First-principles data

At the EAM (force field) level, the (0001) surface plane of hcp copper (d_slab = 6.3 Å) shows a γ_surf of 1.2 J m⁻². As measured, Cu (Fm-3m) has a mean surface energy of 1.75 J/m² (in ultra high vacuum or helium).

According to PET-MAD-S 1.6+D3(BJ) (machine-learned potential), the (11-20) surface of GaAl4Sb5 [R3m] (8.8 Å film) has a γ_surf of 0.8 J m⁻².

At the PBE+D3(BJ) level, the (10-10) surface of Si2CGe [P63mc] (5.9 Å film) (remark: doubtful: it includes the strain energy of another functional's geometry) shows a γ_surf of 1.0 J m⁻².

According to LDA (VWN), the (110) surface of B2 PdAl [Pm-3m] (8.7 Å film) (remark: doubtful: it includes the strain energy of another functional's geometry) has a γ_surf of 1.5 J m⁻².